Computed values

diamond cubic silicon, Sc at a substitutional site (Sc(Si)), charge 0, spin 1/2, about Cs symmetry, nucleus: Sc with 4 Si at 2.61 to 2.67 Å, part of the defect, 2.67 Å from the atom with the most spin / PBEsol on HSE06 geometries (remark: not checked against measurements; sensitive to the k-mesh) / nuclear quadrupole coupling constant of ⁴⁵Sc: -0.23 MHz
an isolated pair of neutral Mn and Ge atoms, lowest electronic state found / scalar-relativistic r²SCAN / ΔE from the lowest to the next-lowest electronic configuration found at R = 2.2 Å: 0.67 eV
bare, unpassivated (110) NiAl, Hf atom (bonded to 4 N, and to Ni of the surface) of intact adsorbed Hf(NMe2)4, coverage 1.08 per nm² / r²SCAN ΔSCF on r²SCAN+rVV10 geometries (remark: its lab check passed, but had no case like this; its calibration, in a metal, may not carry over; less sure for a transition metal in a compound) / Hf 4f7/2 core-level binding energy relative to E_F (calibrated against one experimental peak): 15.54 eV
wurtzite GaN alloyed with Be and Ti at 12.5% and 12.5% of the cation sites, respectively, stress-free, one quasi-random Ga36Be6Ti6N48 cell / HSE06 (remark: not checked against measurements) / ε_⊥^S (static, E ⊥ c): 10.71 / low-frequency dielectric constant for E ∥ c, clamped cell: 12.92
amorphous In2O3, In atom (bonded to 5 O; to 6 O without the defect; 3.88 Å from the defect) at an O vacancy (charge +2; the missing O was bonded to 4 In; nearest metals In at 2.1 Å, In at 2.2 Å, In at 2.3 Å, In at 2.7 Å and In at 3.5 Å) / LAK on r²SCAN geometries (remark: such values missed their lab check, which had only other elements; a learned potential made the glass; the structure isn't a minimum in HSE06; includes a lasting rearrangement of the glass) / C_Q (e²qQ/h) of ¹¹⁵In: 239 MHz
(0001) face of ruthenium with atomic oxygen adsorbed in one of every four hcp hollows (2×2 periodicity), reaction BuSH → SBu* + H* (by S-H scission, with the H going to the surface's O; BuSH = butanethiol), 1.01 nm² cell, gas at 10 Pa / transition-state theory on rev-vdW-DF2//r²SCAN+rVV10 (remark: this method missed its lab check on sticking probabilities; the product can fall back, so it assumes a further step that takes 1 s) / log10 of the site-normalised net rate (s⁻¹) at 150 °C, parallel reactions not considered: 4.0 / log10 of the site-normalised net rate (s⁻¹) at 250 °C, parallel reactions not considered: 3.4 / log10 of the site-normalised net rate (s⁻¹) at 350 °C, parallel reactions not considered: 2.0 / log10 of the site-normalised net rate (s⁻¹) at 450 °C, parallel reactions not considered: 0.0
Al2O3 on Ge(001), mean line of the regular Ge atoms inside the Ge in a stack / PBEsol on HSE06 geometries (remark: one small model of the interface) / 1σ site-to-site variation in initial-state ΔBE(Ge 2p): 0.06 eV
cleavage of adsorbed cyclo[CH(SiI2)CHCHCHCH] into adsorbed cyclopentadienyl and adsorbed SiI2 on the Si-terminated NiSi2(111) surface / harmonic transition-state theory on RPBE//rev-vdW-DF2 (remark: a reactant or product has no intact minimum) / log10(k_f/s⁻¹) at 200 °C: -1.7 / log10(k_f/s⁻¹) at 300 °C: 0.9 / log10(k_f/s⁻¹) at 400 °C: 2.8
near-interface V_N, Si3N4 on the polar faces of GaN, 5.1 Å into the amorphous Si3N4 from interface 1, the Ga face, (0001), of GaN against Si3N4, at a site bonded to 3 Si / HSE06 (remark: one site in one model; includes a wider rearrangement of the stack; this method missed its lab check) / +1/0 CTL relative to the GaN VBM: 2.46 eV / (+1/0) charge transition level below the CBM of GaN: 0.75 eV / defect level (+1/0) above E_V of a-Si3N4: 2.07 eV / E_CBM(a-Si3N4) − ε(+1/0): 2.37 eV / 0/-1 CTL relative to the GaN VBM: 2.86 eV / (0/-1) charge transition level below the CBM of GaN: 0.35 eV
first intermediate in the aqueous cleavage of the Si-N bond of Si(NH2)2F-NH2 (a cluster model of silicon nitride) by F⁻, 3 further explicit waters, etchant at 1 mol/L, associative path; at this point: adduct / ωB97M-V/SMD//B3LYP-D4 / WBI of the Si–N bond to the leaving group: 0.80 / charge of the central Si in Knizia's intrinsic atomic orbital scheme: 1.79 e / IAO-derived partial atomic charge on the N being displaced: -1.05 e / Wiberg bond index of the newly formed Si–O bond: 0.38
Σ5 (310)[001] symmetric tilt grain boundary in CsCl-type IrAl / RPBE (remark: not checked against measurements) / γ_GB: 1.172 J m-2
ferroelectric lithium tantalate [R3c], W at an interstitial site (W(i)) / r²SCAN (remark: the spin is unsure; a lower state may be missing; the guest may have taken a host atom's site) / W local moment for q = +4 (PAW sphere): 1.56 μB / W local moment for q = +3 (PAW sphere): 2.21 μB / W local moment for q = +2 (PAW sphere): 1.56 μB
(103) symmetric tilt boundary about the [010] axis in β-phase Sn / r²SCAN (remark: not checked against measurements; r2SCAN puts another bulk phase lower; the cut leaves faces that lie above the crystal's plain ones; may depend on the cell's size) / work of separation (W_sep): 0.72 J m-2
zb-Al0.67Sc0.33N supercell with Ca substituted at 6.25% of the cation positions and 2.08% of the N positions emptied to compensate, stress-free, one quasi-random Al29Sc16Ca3N47 cell / r²SCAN+rVV10 (remark: not checked against measurements) / unit-cell dimension a: 4.587 Å
H adatom on fcc Rh(110), one per surface cell, 123 Å² surface cell / r²SCAN (remark: not checked against measurements) / fraction of reflected electrons with conserved in-plane wavevector: 0.95 / R_inter (fraction of electrons reflected into another band): 0.26
amorphous InGaZnO4 of low density (4.75 g/cm³) / HSE06 (remark: a learned potential made the glass; this method's gaps are too narrow, to judge by measurements; larger cells give narrower gaps) / calculated bandgap with tail states included: 2.61 eV
Au (gold) [Fm-3m], in shear on (111) along [11-2], other stresses relaxed / RPBE (remark: the same calculation in r2SCAN missed its lab check; so low a stress is rough, and there may be a later peak) / theoretical shear strength at the first true-stress peak: 0.51 GPa
argon–xenon neutral-atom pair in isolation, lowest electronic state found, relative to the separate atoms / scalar-relativistic PBE0 (remark: the same calculation in r2SCAN missed its lab check on noble gases' repulsion below 80 eV) / energy relative to the separated atoms at R = 1.2 Å: 94.88 eV / energy relative to the separated atoms at R = 1.3 Å: 67.44 eV / energy relative to the separated atoms at R = 1.4 Å: 48.53 eV / energy relative to the separated atoms at R = 1.5 Å: 35.82 eV / energy relative to the separated atoms at R = 1.6 Å: 26.94 eV / energy relative to the separated atoms at R = 1.8 Å: 15.43 eV
MoC (molybdenum monocarbide) [P-6m2], Al diffusion via vacancies, on Mo's site, paired with a vacancy of Mo / r²SCAN (remark: not checked against measurements) / vacancy–solute binding energy, positive for attraction: 0.49 eV
O vacancy near the interface between amorphous HfO2 and monolayer MoS2, HfO2 on top, 1.1 Å into the amorphous HfO2 from interface 1, total charge +2, reaction: H in the O vacancy + H on a nearby anion → the vacancy + H2 / HSE06+D3(BJ) + transition-state theory with a kT/h prefactor (remark: one path at one site in one model; may include a change elsewhere in the stack; the reactants have a lower arrangement; not checked against measurements) / log10 of the zero-point-energy-corrected forward reaction frequency in Hz (s⁻¹) at 125 °C: -0.6 / log10 of the zero-point-energy-corrected forward reaction frequency in Hz (s⁻¹) at 400 °C: 5.2
fragmentation pathway [SnBrI2]⁺ → SnI2 + [Br]⁺ (gas phase) / ωB97M-V//ωB97X-D3(BJ) (remark: not checked against measurements) / energy change on dissociation at 0 K: 5.37 eV
the reaction Al(N(CH3)2)* + H* → Al* + HN(CH3)2* on Al/Co-terminated CoAl(110) / rev-vdW-DF2 (remark: this method puts whole depositions too far uphill) / reaction energy at infinite separation of the adsorbed species: 0.98 eV
gaseous SiBr2, name: dibromosilylene / r²SCAN-D4//ωB97X-D3(BJ) (remark: this method's mean absolute error is over its lab check's limit) / vertical ionization potential: 9.40 eV
AbA-BcB-CbC-stacked MoSe2/WSe2/MoSe2 heterotrilayer (bottom layer first), sites lettered from the bottom, anions in capitals, strained to a common lattice / HSE06 on r²SCAN+rVV10 geometries (remark: not checked against measurements) / Γ-point valence band edge referenced to the upper vacuum level: -5.386 eV / wavefunction weight on layer 1 from the bottom at the valence band edge E_v: 16 % / wavefunction weight on layer 2 from the bottom at the valence band edge E_v: 66 % / wavefunction weight on layer 3 from the bottom at the valence band edge E_v: 18 % / K-point conduction-band minimum (CBM) measured from the upper-surface vacuum level: -3.854 eV / CBM weight on layer 1 from the bottom: 100 %